Simulation summary

Task: estimate the rigid-ion Morse (force field) result for Mg3Zn2O5 (R-3m).
Answer: atomic volume 9.3 Å³ per atom